Computed values

When the ligand transfer O* + SOCl2 → O-SOCl* + Cl*, which hands Cl to a top Sn atom (originally bonded to 5 O) on clean rutile SnO2(110) surface (periodic surface cell, 1.29 nm² in area) is calculated with rev-vdW-DF2//r²SCAN+rVV10 (remark: not checked against measurements; a barrierless path may exist; a lower path may exist; sensitive to the slab's thickness), the reaction barrier with respect to the adsorbed reactant is 0.03 eV, the TS energy relative to separated reactants is -0.85 eV and the barrier height for the reverse reaction is 1.49 eV.

We ran r2SCAN on Y-doped polar orthorhombic Hf0.5Zr0.5O2 (Pca2₁) with Y on 6.25% of cation sites and charge-compensating vacancies on 1.56% of O sites (zero stress, one Hf15Zr15Y2O63 special quasirandom structure (SQS)) (remark: not checked against measurements) and found that its ε∞ (mean) is 4.79.

When the etch step (*O)SiF3 + MeOH(g) → *OH + SiF3(OCH3)(g) (MeOH breaking the last Si-O back bond; once the site has reacted with 1 HF) on α-quartz SiO2(0001) with 9.7 geminal silanols per nm² (1.44 nm² cell) is calculated with transition-state theory on RPBE//r²SCAN+rVV10 (remark: r2SCAN+rVV10 missed its lab check on barriers), the log base 10 of the number of barrier crossings per second per open site from the gas at 25 °C and 1 Torr is -25.3, the log base 10 of the number of barrier crossings per second per open site from the gas at 250 °C and 1 Torr is -14.2 and the log base 10 of the number of barrier crossings per second per open site from the gas at 600 °C and 1 Torr is -8.1.

We ran transition-state theory on PBEsol with r²SCAN+rVV10's prefactor on an individual Ru atom on the (100) surface of Cu (remark: the same calculation in r2SCAN+rVV10 missed its lab check on barriers) and found that its single-path hopping rate in the most favorable direction at 25 °C is 0.00075 s⁻¹, its single-path hopping rate in the most favorable direction at 100 °C is 1.1 s⁻¹, its single-path hopping rate in the most favorable direction at 250 °C is 4300 s⁻¹ and its single-path hopping rate in the most favorable direction at 400 °C is 420000 s⁻¹.

We ran r²SCAN+rVV10//rev-vdW-DF2 on loss of one H atom from adsorbed CH2NH to the surface, forming CH2N* and H*, on Si-terminated Mo3Si(110) (remark: not checked against measurements) and found that its reaction energy for separately adsorbed reactants and products is 0.21 eV.

We ran r²SCAN+rVV10 on one Ne atom in PSG with a cation fraction P/(P + Si) of 1/9 (model Si32P4O74) (transition state at the bottleneck of one cell, in a ring of 9 Si, 1 P and 10 O atoms, centered 2.21 Å from the nearest atom of the unperturbed glass, shortest contact Ne–O 2.49 Å) (remark: the glass is a bond-switching model) and found that its harmonic wavenumber ν̃ of the highest-frequency guest mode in a rigid glass matrix is 250 cm⁻¹ and its 2nd highest harmonic frequency of the guest (host atoms fixed) is 180 cm⁻¹.

We ran rev-vdW-DF2//r²SCAN+rVV10 on the reaction MoO2Cl2 → MoOCl* + O* + Cl* (in which further bonds part too, opening one of the surface's Si-Si bonds, with one of its O inserted into a bond of the surface) on 2×1-reconstructed Si(100) with both atoms of each dimer terminated by one Cl apiece (1.18 nm² of surface per supercell) (remark: not checked against measurements; other bonds change too) and found that its reaction energy with the products still adsorbed, referenced to the separated reactants is 1.14 eV.

We ran DD-PBE0 on HSE06 geometries on an aluminum-on-silicon substitution in β-N4Si3 (charge 0, spin 1/2, about Cs symmetry, nucleus: Si with 4 N at 1.72 to 1.74 Å, 4.31 Å from the atom with the most spin, mean of 2 alike) and found that its ∫(ρ↑ − ρ↓) dV over the atom's Voronoi cell is 0.000 electrons.

We ran r²SCAN+rVV10 on the reaction RuCp2 → C10H9Ru* + H* (by C-H scission, on the surface's metal atoms; RuCp2 = bis(cyclopentadienyl)ruthenium) at a full inhibitor layer of 3-hexyne (bound by hexyne → C6H9* + ½ H2; 2.8 per nm²) on bare TiN(100) (1.78 nm² cell) (remark: an unconfirmed saddle) and found that its Bader net atomic charge of the reacting C at the saddle point is -0.38 e and its Bader net atomic charge of the reacting H at the saddle point is -0.20 e.

When gaseous YCp2 (name: bis(cyclopentadienyl)yttrium) is calculated with B2GP-PLYP-D3(BJ)//ωB97X-D3(BJ) (remark: not checked against measurements), the VIE is 4.72 eV, the adiabatic ionisation energy is 4.72 eV, the vertical first electron affinity is 0.20 eV, the adiabatic EA is 0.32 eV and the vertical photodetachment energy of the anion is 0.32 eV.

We ran r²SCAN ΔSCF on r²SCAN+rVV10 geometries on a Cl atom (bonded to 3 Ir of the surface) of reacted SiCl4 (split into Cl3Si (on Ir) and Cl (on Ir)) on clean (111) surface of iridium (surface coverage 0.98 nm⁻²) (remark: not checked against measurements; other products may be lower) and found that its Cl 2p3/2 binding energy shift relative to Cl bonded to Si in gas-phase SiCl4 (work function of the adsorbate-free surface added) is -2.40 eV, its Cl 2p3/2 initial-state shift vs. Si-bound Cl in SiCl4(g), adsorbate-free surface work function added is 1.31 eV and its final-state contribution to the Cl 2p3/2 core-level shift relative to Cl bonded to Si in gas-phase SiCl4, with the work function of the adsorbate-free surface added is -3.71 eV.

We ran detailed balance with unit sticking on optB88-vdW//rev-vdW-DF2 on AlCl adsorbed on Ni(111) (remark: the same calculation in rev-vdW-DF2 missed its lab check on binding energies) and found that its log10 of the rate constant for desorption in s⁻¹ at 200 °C is -14.5, its log10 of the rate constant for desorption in s⁻¹ at 300 °C is -9.3 and its log10 of the rate constant for desorption in s⁻¹ at 400 °C is -5.7.

When Os on Zr's site in monoclinic ZrO2 in P21/c (net spin 2 μB at charge 0 and 1 μB at charge -1) is calculated with DD-r²SCAN (remark: the host also self-traps holes; such values missed their lab check), the emission FWHM at 0 K for hole capture in charge state -1 is 0.52 eV.

When the reaction MoCl5 → MoCl4* + Cl* at a full inhibitor layer of 3-hexyne (bound by hexyne + H* → C6H11*; 2.5 per nm²) on OH-terminated amorphous HfO2 (6.7 OH nm⁻²) (1.19 nm² of surface per supercell) is calculated with rev-vdW-DF2//r²SCAN+rVV10 (remark: not checked against measurements; an unconfirmed saddle; includes a rearrangement of the surface; one patch of a glass that a learned potential made; the adsorbed precursor is ionized, so this holds only at about one per cell), the energy barrier with respect to the adsorbed state is 0.97 eV.

When the dissociation of gaseous BCl2(AsH3) into BCl2 and AsH3 is calculated with CCSD(T)//ωB97X-D3(BJ) (remark: not checked against measurements), the BDE at 0 K is 0.37 eV.

We ran LDA on polar orthorhombic (Pca21) ZrO2 with Mg on 3.12% of the cation sites and compensating vacancies on 1.56% of the O sites ((111) film at -2% biaxial strain, one quasi-random Zr31MgO63 cell, uniform polarization reversal through the tetragonal structure) (remark: not checked against measurements; probably an upper bound) and found that its polarisation switching barrier is 22.7 meV per formula unit.

We ran r²SCAN ΔSCF on r²SCAN+rVV10 geometries on a surface Ru atom (bonded to 9 Ru, and to O of the adsorbate; 0.1 Å above the adsorbate-free surface's top heavy atom; one of 4 alike) beside reacted O2 (split into 2 × O (on Ru)) on clean (0001) surface of ruthenium (surface coverage 0.99 nm⁻²) (remark: other products may be lower) and found that its Ru 3d5/2 binding energy (referenced to the Fermi level, calibrated to one measured line) is 279.97 eV, its Ru 3d5/2 CLS relative to the substrate component is -0.03 eV, its Ru 3d5/2 XPS shift due to initial-state effects, measured from the substrate's own peak is 0.06 eV and its final-state relaxation term in BE(Ru 3d5/2) − BE(substrate Ru 3d5/2) is -0.09 eV.

When the gas-phase reaction BMe → B + Me is calculated with PBE0-D3(BJ) (remark: not checked against measurements), the bond strength as the dissociation enthalpy at T = 298 K is 385.6 kJ mol⁻¹ and the reaction entropy change at 298 K, 1 bar is 125 J/(mol K).

When the aqueous equilibrium [Au(H2O)2]⁺ + SO4²⁻ ⇌ [Au(SO4)(H2O)]⁻ + H2O (ligand, in any protonation state: sulfate) is calculated with ωB97M-V/SMD//B3LYP-D4 with no outer waters (remark: this method missed its lab check; the method's mean absolute error on like measurements is 8.1 log units), the base-10 logarithm of the binding constant K at 25 °C is 8.9 and the ΔrG° at 25 °C is -50.6 kJ mol⁻¹.

We ran r2SCAN on interstitial Ga in amorphous Si4O5N2 (0 charge state, average over supercells) (remark: a learned potential made the glass; charge or spin leaves the guest in some cells) and found that its Ga Bader charge, initial configuration of migration is 0.93 e, its N↑ − N↓ in the initial state of migration is 1 μ_B, its Ga nearest-neighbor distance before migration is 1.88 Å and its deformation energy of the glass, initial site of the hop is 4.60 eV.

When a Si atom (bonded to 4 O at 1.61 to 1.64 Å; 1.4 Å into the amorphous SiO2 from the interface) in a stack of unstrained Si0.75Ge0.25(001) with an overlayer of SiO2 is calculated with HSE06 ΔSCF (remark: atoms' shifts narrowly missed their lab check; one small model of the interface; the alloy is an ordered stand-in; the frozen core made Si's shifts 12% too large in test molecules; includes this model's interface dipole), the Si 2p CLS vs. mean BE inside Si0.75Ge0.25 is 3.44 eV.

We ran r²SCAN+rVV10 on the etch step *RhBr + *Br → RhBr2(g) (the Rh is an adatom, and takes Br from the terrace) on Br-covered Rh(111) (1.0 Br atoms per nm² on the terrace) (periodic surface cell, 0.99 nm² in area) (remark: r2SCAN+rVV10's magnetism here may be an artefact; the saddle may be that of another motion) and found that its zero-point correction to the activation barrier is -0.01 eV.

When lanthanum-doped wurtzite GaN (16.7% of cation sites) ((0001) film, biaxial strain ε = -1%, one Ga40La8N48 quasirandom cell, lowest-lying unconstrained +P to −P path found, 48 f.u.) is calculated with r2SCAN (remark: not checked against measurements), the polarisation switching barrier is 71.7 meV per formula unit.

When gaseous CaI⁻ (singlet, anion of: calcium monoiodide) is calculated with ωB97X-D3(BJ), the Ca–I distance is 2.860 Å.

We ran TASK on a Si vacancy near the interface of SiO2 on 4H-SiC(11-20) (6.8 Å into the 4H-SiC from interface 2, at a site bonded to 4 C) (remark: one site in one model; a metastable level in HSE06; the defect moves or rebonds away from this site; the same calculation in HSE06 missed its lab check) and found that its Et − Ev (+1/-1), 4H-SiC is 1.40 eV.

When the NiSi(010) slab with one Al atom substituted at the Si site 3.3 Å below its Ni/Si-terminated surface (axes chosen so that b < a < c) is calculated with rev-vdW-DF2 (remark: this method missed its lab check on pure metals; run without spin, though it may be magnetic), the E_f(Al_Si) with respect to solid Al and Si is -0.11 eV and the seg. energy (ref. like site at depth 5.0 Å, negative favors this site) is -0.07 eV.

When Ga-doped polar orthorhombic ZrO2 (Pca2₁) with Ga on 6.25% of cation sites and charge-compensating vacancies on 1.56% of O sites ((001)-oriented film, ε = +1% (biaxial), one Zr30Ga2O63 special quasirandom structure, monodomain, x1 along the long cell axis, x3 along P referenced to fluorite) is calculated with PBEsol (remark: not checked against measurements), the out-of-plane d33,f of a substrate-clamped film is -4.46 pm/V.

We ran r2SCAN on an O atom (bonded to 1 Ga and 3 Zn; 2.60 Å from the defect) at an O vacancy holding one H (charge -1; as H on metal; the missing O was bonded to 3 Ga; nearest metals Ga at 1.8 Å, Ga at 1.9 Å, Ga at 2.3 Å, Zn at 3.1 Å and Zn at 3.2 Å) in amorphous gallium-zinc oxide (1:1 Ga:Zn) (remark: such values missed their lab check; a learned potential made the glass; metals trap two of the electrons, and in HSE06 such forms are almost never as stable as charge +1) and found that its nuclear quadrupole coupling constant C_Q of ¹⁷O is 2.86 MHz and its quadrupolar asymmetry parameter ηQ is 0.65.

When an O atom (bonded to 2 In and 1 Ga; 2.60 Å from the defect) at an O vacancy holding one H (charge +1; as H on metal; the missing O was bonded to 2 Ga and 1 Zn; nearest metals Ga at 1.8 Å, Zn at 2.0 Å, Ga at 2.8 Å, Zn at 3.2 Å and In at 3.3 Å) in amorphous InGaZnO4 is calculated with HSE06 on r²SCAN geometries (remark: such values missed their lab check; a learned potential made the glass), the nuclear quadrupole coupling constant C_Q of ¹⁷O is 5.33 MHz.

We ran r2SCAN on nitrogen substituting for oxygen together with added fluorine near the amorphous Al2O3/amorphous InGaZnO4 interface (d_int = 2.5 Å (in a-InGaZnO4, from interface #1)) (remark: one site in one model; the glass itself may hold the carrier; includes a wider rearrangement of the stack; the same calculation in HSE06 missed its lab check) and found that its ε(+2/+1) − E_VBM, a-InGaZnO4 is 0.32 eV.

When the Al adatom on Al/Mo-terminated A15 Mo3Al(100) (ideal bulk truncation, energetically most favorable termination) is calculated with PBEsol + transition-state theory with r²SCAN vibrations (remark: the same calculation in r2SCAN missed its lab check on pure metals' adatoms; this ideal face wouldn't be stable in equilibrium), the log10 of the single-defect diffusivity D in cm²/s at T = 300 °C along the slower of two orthogonal in-plane directions is -13.2.

We ran PBEsol on r²SCAN+rVV10 geometries on perovskite SrTiO3 with 1 Ti replaced by Zr in a supercell of 4 formula units ((110) epilayer with +2% biaxial strain, sp. gr. P1, pseudocubic a ≤ b) (remark: not checked against measurements; for one orientation of the dopants) and found that its ⟨Z*aa⟩ of Ti is 6.39 e, its avg. Ti Born effective charge (BEC, bb component) is 6.44 e, its mean cc component of the Born effective charge tensor of Ti is 5.90 e, its ⟨Z*aa⟩ of O is -2.98 e, its avg. O Born effective charge (BEC, bb component) is -2.99 e and its mean cc component of the Born effective charge tensor of O is -2.88 e.